Relaxed structures from a DFT study of Re on Cd's site in Mg3CdTe4 (P-43m)

They can include metastable forms and reference structures, such as a clean host or a free molecule. Learned potentials proposed many of the starting structures, and made any amorphous part.

A periodic cell (Cd5Mg18ReTe24, charge +3, atomic moments summing to 1.6 μB), relaxed in r2SCAN+rVV10 with forces of up to 0.19 eV/Å left:
48
Lattice="6.4584 -6.4584 6.4584 6.4584 -6.4584 -6.4584 6.4584 12.9167 0" pbc="T T T"
Re 12.909 6.458 -6.45
Te 7.935 -4.972 -4.975
Te 11.433 4.977 -4.976
Te 11.279 -1.67 -4.813
Te 8.094 1.67 -4.809
Mg 9.688 0 -3.269
Mg 9.771 -6.536 -3.19
Mg 6.372 -3.151 -3.19
Mg 12.997 3.152 -3.192
Mg 9.604 6.539 -3.193
Te 8.096 -8.095 -1.657
Te 11.248 -4.795 -1.66
Te 8.128 -1.668 -1.68
Te 11.249 1.666 -1.678
Te 8.126 4.795 -1.663
Te 14.507 -1.596 -1.601
Te 4.868 1.594 -1.595
Te 11.277 8.094 -1.65
Mg 16.06 -3.29 -0.1
Mg 3.309 3.286 -0.099
Cd 6.461 -6.459 -0.012
Cd 12.896 -6.368 -0.001
Mg 9.695 -3.213 0.01
Cd 6.554 -0.029 -0.003
Cd 12.822 0.024 -0.003
Mg 9.677 3.213 0.008
Cd 6.482 6.366 -0.002
Mg 9.623 -9.618 0.091
Mg 9.745 9.624 0.086
Te 11.267 -8.047 1.631
Te 8.077 -4.836 1.618
Te 4.856 -1.651 1.627
Te 14.509 1.654 1.629
Te 11.294 4.839 1.615
Te 8.103 8.057 1.627
Te 11.262 -1.626 1.653
Te 8.111 1.627 1.652
Mg 9.73 -6.351 3.204
Mg 6.574 -3.168 3.195
Mg 12.895 -3.219 3.226
Mg 9.686 0 3.248
Mg 6.474 3.217 3.223
Mg 12.793 3.168 3.196
Mg 9.638 6.353 3.195
Te 8.064 -1.604 4.882
Te 11.307 1.601 4.885
Te 4.984 -4.973 4.981
Te 14.372 4.983 4.988

A periodic cell (Cd5Mg18ReTe24, charge +1), relaxed in r2SCAN+rVV10 with forces of up to 0.16 eV/Å left:
48
Lattice="6.4584 -6.4584 6.4584 6.4584 -6.4584 -6.4584 6.4584 12.9167 0" pbc="T T T"
Te 7.977 -4.947 -4.973
Te 11.423 4.974 -4.975
Te 11.276 -1.656 -4.842
Te 8.122 1.678 -4.844
Mg 6.43 -3.226 -3.253
Mg 9.696 0.01 -3.263
Mg 12.963 3.246 -3.257
Mg 9.702 6.515 -3.252
Mg 9.692 -6.493 -3.244
Te 11.254 -4.818 -1.667
Te 8.106 -1.653 -1.689
Te 11.286 1.674 -1.689
Te 8.144 4.832 -1.676
Te 8.114 -8.104 -1.634
Te 4.818 -4.794 -1.632
Te 14.53 -1.617 -1.631
Te 4.864 1.635 -1.634
Te 11.415 -11.396 -1.5
Te 1.518 -1.492 -1.498
Mg 16.159 -3.209 -0.054
Mg 3.244 3.232 -0.055
Mg 9.702 -9.673 0.042
Cd 6.464 -6.452 -0.009
Cd 12.913 -6.409 -0.004
Mg 3.229 -3.224 0.041
Mg 9.698 -3.207 -0.015
Cd 6.493 -0.026 -0.012
Cd 12.898 0.047 -0.014
Mg 9.692 3.226 -0.014
Cd 6.493 6.421 -0.008
Te 8.1 -4.814 1.611
Te 11.29 -1.614 1.62
Te 8.101 1.634 1.623
Te 11.288 4.832 1.617
Te 11.273 -8.052 1.65
Te 4.851 -1.656 1.651
Te 14.536 1.679 1.652
Te 8.122 8.071 1.651
Mg 9.685 -6.398 3.24
Mg 6.516 -3.231 3.242
Mg 12.93 -3.206 3.209
Mg 9.696 0.009 3.222
Mg 6.461 3.223 3.215
Mg 9.707 6.419 3.247
Mg 12.875 3.252 3.25
Te 8.092 -1.606 4.838
Te 11.304 1.619 4.842
Re 6.468 -6.44 6.451

A periodic cell (Cd5Mg18ReTe24, charge +1, atomic moments summing to 1.6 μB), relaxed in r2SCAN+rVV10 with forces of up to 0.11 eV/Å left:
48
Lattice="6.4584 -6.4584 6.4584 6.4584 -6.4584 -6.4584 6.4584 12.9167 0" pbc="T T T"
Te 8.051 -5.001 -4.99
Te 11.324 5.028 -4.978
Te 11.279 -1.65 -4.838
Te 8.112 1.668 -4.838
Mg 9.761 -6.525 -3.267
Mg 6.465 -3.274 -3.322
Mg 9.697 0.011 -3.254
Mg 12.923 3.297 -3.321
Mg 9.625 6.55 -3.255
Te 8.087 -8.072 -1.682
Te 4.849 -4.822 -1.675
Te 11.256 -4.829 -1.66
Te 8.115 -1.693 -1.714
Te 11.282 1.712 -1.711
Te 8.134 4.845 -1.657
Te 14.48 -1.605 -1.632
Te 4.916 1.621 -1.629
Te 1.662 -1.519 -1.471
Te 17.735 1.538 -1.46
Mg 16.101 -3.2 -0.061
Mg 3.292 3.22 -0.064
Cd 6.471 -6.449 -0.005
Cd 12.916 -6.424 -0.01
Mg 3.336 -3.261 0.044
Mg 9.683 -3.229 0.002
Cd 6.543 -0.058 -0.013
Cd 12.859 0.075 -0.016
Mg 9.714 3.25 0.003
Mg 16.055 3.282 0.043
Cd 6.481 6.441 -0.005
Te 11.279 -8.09 1.615
Te 11.276 -1.611 1.619
Te 8.123 1.633 1.621
Te 8.113 8.113 1.62
Te 8.109 -4.847 1.657
Te 4.931 -1.702 1.67
Te 14.461 1.722 1.67
Te 11.285 4.87 1.657
Mg 9.764 -6.418 3.238
Mg 12.938 -3.19 3.206
Mg 9.701 0.012 3.24
Mg 6.453 3.208 3.206
Mg 9.634 6.44 3.242
Mg 6.51 -3.302 3.323
Mg 12.881 3.321 3.321
Te 8.107 -1.629 4.851
Te 11.291 1.651 4.858
Re 6.466 -6.459 6.396

A periodic cell (Cd5Mg18ReTe24, charge +1, atomic moments summing to 3.2 μB), relaxed in r2SCAN+rVV10:
48
Lattice="6.4584 -6.4584 6.4584 6.4584 -6.4584 -6.4584 6.4584 12.9167 0" pbc="T T T"
Te 8.095 -4.823 -5.051
Te 11.292 4.848 -5.052
Te 11.324 -1.598 -4.826
Te 8.067 1.617 -4.826
Mg 9.7 -6.476 -3.329
Mg 6.457 -3.222 -3.318
Mg 12.933 3.243 -3.322
Mg 9.691 6.498 -3.325
Mg 9.696 0.011 -3.24
Te 8.068 -8.051 -1.72
Te 4.868 -4.848 -1.714
Te 11.236 -4.83 -1.693
Te 8.119 -1.69 -1.689
Te 11.279 1.708 -1.69
Te 8.156 4.848 -1.692
Te 14.5 -1.614 -1.617
Te 4.896 1.633 -1.612
Te 11.295 -11.273 -1.407
Te 1.634 -1.621 -1.409
Mg 16.05 -3.314 -0.085
Mg 3.343 3.333 -0.085
Cd 6.472 -6.449 -0.006
Cd 12.861 -6.434 -0.016
Mg 3.358 -3.329 0.049
Mg 9.684 -3.256 0.008
Cd 6.537 -0.044 -0.01
Cd 12.866 0.064 -0.014
Mg 9.713 3.276 0.005
Cd 6.534 6.45 -0.014
Mg 9.573 -9.566 0.052
Te 11.28 -1.631 1.608
Te 8.118 1.655 1.613
Te 11.228 -8.043 1.666
Te 8.088 -4.847 1.678
Te 4.9 -1.683 1.652
Te 14.491 1.704 1.655
Te 11.308 4.867 1.675
Te 8.165 8.064 1.666
Mg 12.93 -3.203 3.212
Mg 9.699 0.01 3.195
Mg 6.46 3.223 3.212
Mg 9.684 -6.419 3.324
Mg 6.509 -3.247 3.31
Mg 12.881 3.265 3.311
Mg 9.711 6.438 3.32
Te 8.1 -1.581 4.834
Te 11.295 1.6 4.838
Re 6.464 -6.446 6.456

A periodic cell (Cd5Mg18ReTe24, charge -1, atomic moments summing to 3 μB), relaxed in r2SCAN+rVV10:
48
Lattice="6.4584 -6.4584 6.4584 6.4584 -6.4584 -6.4584 6.4584 12.9167 0" pbc="T T T"
Re 6.465 -6.467 -6.446
Te 8.051 -4.866 -4.892
Te 11.321 4.866 -4.892
Te 11.28 -1.628 -4.829
Te 8.084 1.637 -4.829
Mg 9.647 -6.448 -3.28
Mg 6.475 -3.262 -3.278
Mg 12.897 3.262 -3.28
Mg 9.724 6.45 -3.281
Mg 12.901 -3.231 -3.225
Mg 9.682 0.005 -3.229
Mg 6.46 3.238 -3.225
Te 4.826 -4.821 -1.643
Te 11.26 -4.837 -1.644
Te 8.085 -1.642 -1.644
Te 14.546 -1.641 -1.637
Te 4.823 1.643 -1.633
Te 11.283 1.647 -1.644
Te 8.11 4.839 -1.648
Te 14.552 4.816 -1.645
Te 8.05 11.322 -1.56
Te 11.333 -11.332 -1.549
Cd 12.893 -6.47 0.004
Mg 3.219 -3.217 -0.015
Mg 9.669 -3.244 0.003
Mg 16.163 -3.211 0.014
Cd 6.445 -0.014 -0.002
Cd 12.924 0.015 -0.005
Mg 3.205 3.216 0.014
Mg 9.697 3.248 0.003
Mg 16.159 3.212 -0.016
Cd 6.479 6.471 0.003
Cd 12.918 6.453 -0.012
Te 11.262 -8.089 1.647
Te 8.084 -4.832 1.65
Te 4.831 -1.65 1.645
Te 11.277 -1.634 1.625
Te 8.088 1.64 1.627
Te 14.54 1.649 1.643
Te 8.111 8.088 1.646
Te 11.285 4.835 1.651
Mg 9.684 0.004 3.228
Mg 9.652 -6.486 3.277
Mg 6.428 -3.266 3.277
Mg 12.942 3.264 3.273
Mg 9.722 6.491 3.281
Te 8.091 -1.627 4.823
Te 11.28 1.631 4.826

A periodic cell (Cd5Mg18ReTe24, charge -3, atomic moments summing to 1.5 μB), relaxed in r2SCAN+rVV10:
48
Lattice="6.4584 -6.4584 6.4584 6.4584 -6.4584 -6.4584 6.4584 12.9167 0" pbc="T T T"
Re 12.927 6.439 -6.43
Te 7.944 -4.896 -4.864
Te 11.419 4.895 -4.857
Te 11.249 -1.659 -4.829
Te 8.116 1.668 -4.834
Mg 9.603 -6.415 -3.285
Mg 9.762 6.418 -3.276
Mg 6.442 -3.258 -3.237
Mg 12.903 -3.211 -3.228
Mg 9.687 0.012 -3.245
Mg 6.459 3.209 -3.228
Mg 12.93 3.265 -3.233
Te 11.274 -4.831 -1.674
Te 8.09 4.823 -1.677
Te 8.152 -8.135 -1.62
Te 8.082 -1.611 -1.641
Te 14.586 -1.641 -1.647
Te 4.785 1.64 -1.637
Te 11.298 1.619 -1.63
Te 11.226 8.138 -1.616
Cd 12.915 6.453 -0.052
Mg 9.777 -9.773 -0.038
Cd 12.904 -6.514 0.015
Mg 9.676 -3.248 -0.034
Cd 6.426 0.015 0.001
Cd 12.95 -0.026 0.003
Mg 9.69 3.251 -0.03
Cd 6.477 6.513 0.023
Mg 9.596 9.772 -0.031
Mg 16.239 -3.148 0.061
Mg 3.132 3.153 0.067
Te 8.096 -4.807 1.625
Te 11.27 -1.652 1.624
Te 4.799 -1.614 1.631
Te 14.571 1.615 1.628
Te 8.095 1.652 1.625
Te 11.259 4.819 1.631
Te 11.224 -8.108 1.694
Te 8.147 8.116 1.703
Mg 6.411 -3.257 3.225
Mg 9.687 0.003 3.232
Mg 12.946 3.259 3.216
Mg 9.589 -6.513 3.291
Mg 9.782 6.531 3.305
Te 8.116 -1.672 4.777
Te 11.26 1.671 4.784
Te 4.989 -4.904 4.915
Te 14.402 4.888 4.892

A periodic cell (Cd5Mg18ReTe24, charge +5), relaxed in r2SCAN+rVV10 with forces of up to 0.20 eV/Å left:
48
Lattice="6.4584 -6.4584 6.4584 6.4584 -6.4584 -6.4584 6.4584 12.9167 0" pbc="T T T"
Te 7.885 -5.026 -5.034
Te 11.444 5.012 -5.031
Te 11.293 -1.669 -4.788
Te 8.068 1.66 -4.791
Mg 9.677 -0.003 -3.289
Mg 13.004 3.071 -3.152
Mg 9.868 -6.575 -3.139
Mg 6.32 -3.067 -3.129
Mg 9.498 6.547 -3.149
Te 11.255 -4.766 -1.661
Te 8.155 -1.679 -1.681
Te 11.21 1.657 -1.674
Te 8.101 4.749 -1.663
Te 14.538 4.83 -1.722
Te 11.283 8.052 -1.709
Te 14.516 -1.554 -1.576
Te 4.848 1.527 -1.565
Mg 3.409 3.361 -0.154
Mg 15.973 -3.36 -0.139
Cd 12.917 6.436 -0.054
Cd 12.89 -6.332 -0.01
Mg 9.68 -3.233 0.026
Cd 6.639 -0.014 -0.005
Cd 12.729 -0.019 -0.012
Mg 9.674 3.213 0.021
Cd 6.483 6.318 -0.004
Mg 15.97 3.356 0.112
Mg 9.84 9.529 0.105
Te 11.272 -8.076 1.574
Te 8.038 -4.874 1.616
Te 4.86 -1.625 1.569
Te 14.483 1.604 1.579
Te 11.316 4.85 1.615
Te 8.08 8.071 1.583
Te 11.225 -1.654 1.687
Te 8.134 1.634 1.685
Mg 9.801 -6.322 3.104
Mg 6.619 -3.086 3.101
Mg 12.723 3.057 3.109
Mg 9.555 6.307 3.099
Mg 12.856 -3.254 3.239
Mg 6.497 3.229 3.234
Mg 9.68 -0.009 3.274
Te 8.033 -1.627 4.914
Te 11.318 1.593 4.923
Te 5.023 -5.02 5.003
Te 14.317 5.005 5.011
Re 12.904 6.452 6.453

A periodic cell (Cd5Mg18ReTe24, charge -2, atomic moments summing to 2 μB), relaxed in r2SCAN+rVV10:
48
Lattice="6.4584 -6.4584 6.4584 6.4584 -6.4584 -6.4584 6.4584 12.9167 0" pbc="T T T"
Re 12.906 6.447 -6.452
Te 7.991 -4.916 -4.906
Te 11.366 4.908 -4.892
Te 11.27 -1.637 -4.838
Te 8.097 1.641 -4.839
Mg 9.616 -6.43 -3.285
Mg 6.484 -3.287 -3.28
Mg 12.891 3.284 -3.276
Mg 9.753 6.438 -3.278
Mg 12.905 -3.224 -3.225
Mg 9.686 0.004 -3.232
Mg 6.464 3.227 -3.225
Te 8.107 -8.109 -1.629
Te 4.809 -4.803 -1.624
Te 11.271 -4.843 -1.647
Te 8.081 -1.633 -1.644
Te 14.57 -1.647 -1.648
Te 11.295 1.632 -1.639
Te 4.804 1.651 -1.642
Te 8.1 4.841 -1.646
Te 11.375 -11.358 -1.537
Te 7.999 11.362 -1.54
Mg 9.737 -9.738 -0.033
Cd 6.458 -6.459 -0.028
Cd 12.9 -6.493 0.012
Mg 3.175 -3.176 -0.032
Mg 9.67 -3.249 -0.009
Mg 16.211 -3.173 0.045
Cd 6.424 -0.005 -0.008
Cd 12.951 0 -0.002
Mg 3.158 3.173 0.049
Mg 9.703 3.249 -0.008
Cd 6.472 6.489 0.012
Te 8.086 -4.827 1.641
Te 4.816 -1.635 1.644
Te 11.278 -1.64 1.625
Te 8.091 1.642 1.624
Te 14.555 1.639 1.645
Te 11.285 4.832 1.64
Te 11.259 -8.097 1.66
Te 8.111 8.096 1.659
Mg 9.685 0.003 3.235
Mg 9.623 -6.509 3.285
Mg 6.401 -3.277 3.267
Mg 12.97 3.282 3.269
Mg 9.753 6.516 3.285
Te 8.094 -1.643 4.813
Te 11.279 1.644 4.815

A periodic cell (Cd5Mg18ReTe24, atomic moments summing to 0.7 μB), relaxed in r2SCAN+rVV10:
48
Lattice="6.4584 -6.4584 6.4584 6.4584 -6.4584 -6.4584 6.4584 12.9167 0" pbc="T T T"
Te 7.969 -4.972 -4.982
Te 11.41 5.005 -4.976
Te 11.272 -1.653 -4.843
Te 8.118 1.673 -4.845
Mg 9.669 -6.469 -3.297
Mg 6.463 -3.271 -3.31
Mg 9.697 0.012 -3.252
Mg 12.923 3.297 -3.312
Mg 9.717 6.501 -3.29
Te 8.087 -8.072 -1.66
Te 4.849 -4.823 -1.652
Te 11.247 -4.83 -1.669
Te 8.107 -1.672 -1.694
Te 11.288 1.694 -1.692
Te 8.145 4.849 -1.669
Te 14.522 -1.626 -1.636
Te 4.874 1.643 -1.631
Te 1.663 -1.614 -1.507
Te 17.745 1.618 -1.479
Mg 9.637 -9.628 0.038
Cd 6.47 -6.45 0.001
Cd 12.913 -6.427 -0.014
Mg 3.297 -3.27 0.042
Mg 9.681 -3.233 0.002
Mg 16.177 -3.168 -0.009
Cd 6.495 -0.042 -0.019
Cd 12.903 0.056 -0.024
Mg 3.215 3.189 -0.012
Mg 9.713 3.254 0.002
Cd 6.486 6.442 -0.009
Te 11.28 -8.056 1.642
Te 11.288 -1.614 1.614
Te 8.109 1.634 1.613
Te 8.112 8.08 1.646
Te 8.096 -4.829 1.665
Te 4.879 -1.664 1.664
Te 14.509 1.684 1.658
Te 11.293 4.855 1.666
Mg 12.939 -3.2 3.216
Mg 9.7 0.012 3.228
Mg 6.454 3.218 3.213
Mg 9.702 -6.446 3.274
Mg 6.469 -3.263 3.304
Mg 12.915 3.277 3.296
Mg 9.696 6.474 3.282
Te 8.108 -1.618 4.837
Te 11.289 1.638 4.846
Re 6.479 -6.465 6.309

A periodic cell (Cd5Mg18ReTe24, atomic moments summing to 2.4 μB), relaxed in r2SCAN+rVV10:
48
Lattice="6.4584 -6.4584 6.4584 6.4584 -6.4584 -6.4584 6.4584 12.9167 0" pbc="T T T"
Te 8.089 -4.826 -5.039
Te 11.299 4.851 -5.04
Te 11.32 -1.593 -4.826
Te 8.071 1.613 -4.827
Mg 9.673 -6.45 -3.355
Mg 12.912 3.263 -3.35
Mg 9.721 6.475 -3.353
Mg 6.479 -3.24 -3.347
Mg 9.697 0.012 -3.226
Te 8.069 -8.054 -1.722
Te 4.868 -4.842 -1.716
Te 11.234 -4.837 -1.682
Te 8.106 -1.681 -1.678
Te 11.291 1.702 -1.678
Te 8.161 4.855 -1.683
Te 14.511 -1.634 -1.628
Te 4.884 1.652 -1.622
Te 11.3 -11.286 -1.421
Te 1.635 -1.614 -1.428
Mg 16.086 -3.291 -0.051
Mg 3.307 3.31 -0.051
Mg 9.602 -9.595 0.014
Cd 12.86 -6.451 -0.01
Cd 6.471 -6.45 -0.011
Mg 3.33 -3.302 0.013
Mg 9.673 -3.256 0.011
Re 0.011 0.009 -0.003
Cd 6.5 -0.04 -0.011
Cd 12.898 0.057 -0.014
Mg 9.722 3.276 0.01
Cd 6.535 6.466 -0.01
Te 11.285 -1.63 1.607
Te 8.109 1.652 1.608
Te 11.221 -8.048 1.666
Te 8.086 -4.842 1.683
Te 4.887 -1.682 1.653
Te 14.503 1.704 1.654
Te 11.309 4.864 1.683
Te 8.17 8.068 1.664
Mg 12.942 -3.199 3.217
Mg 9.697 0.011 3.198
Mg 6.449 3.219 3.216
Mg 9.665 -6.445 3.342
Mg 6.466 -3.265 3.332
Mg 12.922 3.284 3.332
Mg 9.73 6.467 3.341
Te 8.1 -1.586 4.825
Te 11.294 1.605 4.829

A periodic cell (Cd5Mg18ReTe24, charge +2, atomic moments summing to 0.8 μB), relaxed in r2SCAN+rVV10 with forces of up to 0.10 eV/Å left:
48
Lattice="6.4584 -6.4584 6.4584 6.4584 -6.4584 -6.4584 6.4584 12.9167 0" pbc="T T T"
Re 6.451 -6.453 -6.446
Te 7.95 -4.968 -4.964
Te 11.418 4.971 -4.964
Te 11.272 -1.671 -4.823
Te 8.099 1.671 -4.82
Mg 9.687 0 -3.265
Mg 9.731 -6.525 -3.226
Mg 6.392 -3.192 -3.229
Mg 12.976 3.193 -3.23
Mg 9.641 6.53 -3.226
Te 11.241 -4.815 -1.664
Te 8.113 -1.671 -1.688
Te 11.263 1.667 -1.685
Te 8.134 4.813 -1.667
Te 4.811 -4.81 -1.642
Te 14.505 -1.612 -1.61
Te 4.869 1.609 -1.604
Te 14.562 4.811 -1.649
Te 11.422 -11.421 -1.487
Mg 16.098 -3.255 -0.075
Mg 3.273 3.253 -0.076
Cd 6.46 -6.459 -0.013
Cd 12.892 -6.39 0.005
Mg 9.689 -3.218 0
Cd 6.535 -0.036 -0.003
Cd 12.843 0.03 -0.002
Mg 9.684 3.217 -0.001
Cd 6.486 6.386 0.002
Mg 9.652 -9.65 0.074
Mg 9.717 9.654 0.07
Te 11.254 -8.049 1.648
Te 8.083 -4.831 1.621
Te 4.862 -1.665 1.642
Te 11.264 -1.627 1.643
Te 8.108 1.627 1.642
Te 14.505 1.668 1.644
Te 11.287 4.835 1.618
Te 8.115 8.056 1.644
Mg 9.699 -6.373 3.239
Mg 6.544 -3.21 3.236
Mg 12.905 -3.213 3.225
Mg 9.686 0 3.247
Mg 6.463 3.212 3.223
Mg 12.822 3.213 3.238
Mg 9.67 6.377 3.234
Te 8.072 -1.606 4.872
Te 11.3 1.603 4.873
Te 14.397 4.972 4.974

A periodic cell (Cd5Mg18ReTe24, charge +2, atomic moments summing to 2.4 μB), relaxed in r2SCAN+rVV10 with forces of up to 0.14 eV/Å left:
48
Lattice="6.4584 -6.4584 6.4584 6.4584 -6.4584 -6.4584 6.4584 12.9167 0" pbc="T T T"
Te 8.012 -5.015 -4.993
Te 11.338 5.03 -4.981
Te 11.266 -1.667 -4.823
Te 8.104 1.667 -4.824
Mg 6.411 -3.237 -3.273
Mg 9.685 0.001 -3.257
Mg 12.952 3.24 -3.275
Mg 9.768 -6.544 -3.224
Mg 9.593 6.552 -3.214
Te 8.075 -8.076 -1.672
Te 4.838 -4.839 -1.666
Te 11.243 -4.819 -1.659
Te 8.108 -1.698 -1.709
Te 11.265 1.696 -1.706
Te 8.126 4.816 -1.655
Te 14.48 -1.604 -1.61
Te 4.897 1.603 -1.608
Te 1.659 -1.534 -1.441
Te 17.721 1.537 -1.425
Mg 16.076 -3.244 -0.081
Mg 3.297 3.245 -0.084
Cd 6.458 -6.46 0.002
Cd 12.904 -6.4 -0.004
Mg 9.675 -3.229 0.007
Cd 6.549 -0.058 -0.002
Cd 12.828 0.053 -0.004
Mg 9.698 3.228 0.009
Cd 6.473 6.398 0.003
Mg 3.346 -3.307 0.083
Mg 16.023 3.31 0.085
Te 11.268 -8.075 1.624
Te 11.256 -1.624 1.635
Te 8.114 1.625 1.637
Te 8.105 8.081 1.63
Te 8.088 -4.85 1.651
Te 4.908 -1.697 1.672
Te 14.458 1.699 1.671
Te 11.284 4.853 1.653
Mg 9.759 -6.384 3.219
Mg 12.913 -3.206 3.216
Mg 9.687 0.002 3.248
Mg 6.457 3.207 3.216
Mg 9.62 6.39 3.225
Mg 6.532 -3.268 3.291
Mg 12.837 3.266 3.291
Te 8.081 -1.625 4.868
Te 11.293 1.624 4.874
Re 12.914 6.449 6.387

A periodic cell (Cd5Mg18ReTe24, charge +4, atomic moments summing to 0.9 μB), relaxed in r2SCAN+rVV10 with forces of up to 0.11 eV/Å left:
48
Lattice="6.4584 -6.4584 6.4584 6.4584 -6.4584 -6.4584 6.4584 12.9167 0" pbc="T T T"
Te 7.909 -4.982 -4.99
Te 11.48 4.981 -4.989
Te 11.293 -1.663 -4.799
Te 8.083 1.665 -4.795
Mg 9.687 -0.002 -3.27
Mg 9.833 -6.551 -3.183
Mg 6.365 -3.123 -3.176
Mg 13.017 3.111 -3.17
Mg 9.545 6.551 -3.177
Te 8.092 -8.072 -1.697
Te 11.254 -4.783 -1.656
Te 8.14 -1.674 -1.677
Te 11.235 1.67 -1.675
Te 8.12 4.78 -1.657
Te 11.296 8.062 -1.687
Te 14.493 -1.573 -1.592
Te 4.886 1.57 -1.589
Mg 15.994 -3.33 -0.135
Mg 3.379 3.322 -0.131
Cd 12.897 -6.349 -0.002
Mg 9.696 -3.215 0.018
Re 0.008 0.003 0.003
Cd 6.595 -0.023 0.001
Cd 12.779 0.014 -0.001
Mg 9.673 3.21 0.02
Cd 6.488 6.353 0.002
Cd 12.924 6.449 -0.018
Mg 3.352 -3.329 0.081
Mg 16.024 3.333 0.095
Te 11.28 -8.067 1.597
Te 8.081 -4.863 1.622
Te 4.882 -1.65 1.604
Te 14.492 1.642 1.603
Te 11.301 4.851 1.621
Te 8.105 8.074 1.595
Te 11.249 -1.632 1.671
Te 8.121 1.629 1.673
Mg 9.786 -6.346 3.17
Mg 12.887 -3.222 3.229
Mg 6.623 -3.134 3.163
Mg 12.765 3.13 3.17
Mg 6.484 3.222 3.228
Mg 9.59 6.333 3.158
Mg 9.688 0.001 3.266
Te 8.065 -1.607 4.91
Te 11.314 1.604 4.911
Te 5.039 -4.987 4.965
Te 14.344 4.976 4.97

A periodic cell (Cd5Mg18ReTe24, charge -1, atomic moments summing to 3.3 μB), relaxed in r2SCAN+rVV10 with forces of up to 0.12 eV/Å left:
48
Lattice="6.4584 -6.4584 6.4584 6.4584 -6.4584 -6.4584 6.4584 12.9167 0" pbc="T T T"
Te 7.883 -5.049 -4.97
Te 11.205 -1.693 -4.78
Te 11.332 4.887 -4.507
Mg 6.491 -3.34 -3.269
Mg 9.581 0.053 -3.291
Mg 6.52 3.123 -3.271
Mg 9.579 -6.423 -3.247
Mg 12.878 -3.279 -3.201
Mg 12.94 3.17 -3.094
Mg 9.624 6.501 -3.09
Te 8.079 -1.673 -1.66
Te 11.248 -4.882 -1.609
Te 14.511 -1.644 -1.645
Te 4.814 1.626 -1.612
Te 11.242 1.562 -1.587
Te 8.033 4.789 -1.583
Te 8.125 -8.116 -1.547
Te 4.808 -4.781 -1.546
Mg 17.015 -2.362 -0.583
Mg 9.685 -3.238 0.001
Cd 6.423 -0.068 -0.014
Cd 12.899 -0.054 0.046
Mg 9.653 3.189 0.022
Cd 6.37 6.407 0.042
Cd 12.887 6.429 0.032
Mg 9.745 -9.704 0.059
Cd 12.997 -6.376 0.121
Mg 3.131 3.114 0.078
Mg 9.64 9.724 0.055
Te 14.698 -4.668 1.514
Te 8.054 1.577 1.649
Te 14.564 1.604 1.635
Te 8.021 8.095 1.626
Te 11.321 -8.092 1.681
Te 8.079 -4.832 1.652
Te 11.265 -1.681 1.688
Te 4.791 -1.634 1.698
Te 11.239 4.793 1.658
Mg 9.687 -6.466 3.249
Mg 12.908 3.176 3.223
Mg 9.611 6.461 3.215
Mg 6.454 -3.24 3.267
Mg 9.646 -0.044 3.267
Te 11.271 1.596 4.812
Te 14.507 4.811 4.819
Te 11.254 8.045 4.822
Te 8.066 -1.664 4.89
Re 12.537 6.083 6.246

A periodic cell (Cd11Mg36ReTe48, charge +3, atomic moments summing to 1.6 μB), relaxed in r2SCAN+rVV10:
96
Lattice="6.4584 12.9167 6.4584 6.4584 6.4584 -12.9167 -6.4584 12.9167 -6.4584" pbc="T T T"
Te 1.473 20.857 -17.892
Mg 3.241 12.907 -16.127
Mg 0.102 16.076 -16.07
Mg 3.302 19.269 -16.066
Te 4.803 14.582 -14.566
Te 4.806 21.015 -14.563
Te 1.605 17.764 -14.515
Te 4.836 27.436 -14.529
Cd -0.002 12.929 -12.903
Cd 6.457 13.019 -12.91
Mg 3.234 16.154 -12.892
Cd 6.456 19.369 -12.913
Mg 3.215 22.58 -12.902
Cd 6.454 25.751 -12.914
Re 6.457 32.28 -12.908
Mg 3.156 9.761 -12.803
Cd -0.006 19.376 -12.822
Te 4.847 11.319 -11.304
Te 1.627 14.557 -11.277
Te 8.109 14.585 -11.26
Te 4.817 17.759 -11.275
Te 1.634 21.013 -11.252
Te 8.105 21.023 -11.262
Te 4.817 24.17 -11.278
Te 8.073 27.431 -11.294
Te -1.656 17.729 -11.246
Mg -3.161 13.022 -9.756
Mg 9.609 19.277 -9.759
Mg -0.006 9.707 -9.669
Mg 3.231 12.941 -9.678
Mg 9.671 12.912 -9.698
Mg 0.014 16.161 -9.672
Mg 6.439 16.158 -9.694
Mg 3.21 19.363 -9.668
Mg 6.439 22.586 -9.673
Mg 3.234 25.814 -9.7
Mg 3.151 6.564 -9.61
Mg 6.348 9.762 -9.612
Te 4.842 8.069 -8.062
Te 1.663 11.271 -8.108
Te 8.105 11.255 -8.11
Te -1.611 14.527 -8.067
Te 4.833 14.561 -8.095
Te 1.617 17.749 -8.061
Te 8.063 17.772 -8.067
Te 4.79 21.021 -8.087
Te 1.638 24.195 -8.11
Te 8.097 24.178 -8.088
Te 4.811 27.479 -8.111
Te 11.439 20.853 -7.926
Mg 9.616 16.084 -6.562
Mg -3.162 16.219 -6.56
Mg 3.24 3.248 -6.455
Cd 0.005 6.471 -6.451
Cd 0.087 12.917 -6.457
Cd 6.464 12.924 -6.475
Mg 3.227 16.145 -6.464
Cd 6.368 19.379 -6.456
Mg 3.196 22.604 -6.46
Mg 3.237 9.704 -6.438
Cd -0.023 19.382 -6.447
Mg -3.162 9.618 -6.35
Te 11.427 17.892 -4.963
Te 1.634 8.098 -4.825
Te -1.607 11.304 -4.846
Te 4.849 11.291 -4.835
Te 1.658 14.554 -4.818
Te 8.123 14.565 -4.826
Te -1.657 17.714 -4.806
Te 4.801 17.739 -4.813
Te 1.623 21.023 -4.785
Te 8.056 20.994 -4.836
Te 4.795 24.193 -4.812
Mg 0.107 3.302 -3.295
Mg 6.448 16.145 -3.253
Mg -0.116 22.541 -3.293
Mg 3.23 6.482 -3.22
Mg 0.018 9.695 -3.218
Mg 6.444 9.686 -3.224
Mg 3.241 12.904 -3.244
Mg 0.009 16.122 -3.237
Mg 3.209 19.356 -3.218
Te 4.821 14.561 -1.662
Te 8.095 17.733 -1.653
Te 1.604 4.861 -1.604
Te 4.814 8.102 -1.619
Te 1.636 11.301 -1.636
Te 1.633 17.712 -1.635
Te 4.798 21.02 -1.639
Te 1.481 24.35 -1.48
Cd 6.454 12.919 -0.085
Mg 3.215 9.7 -0.014
Mg 3.235 16.126 -0.013
Te 4.842 11.313 1.61
Te 8.073 14.534 1.604
Te 4.82 17.717 1.646
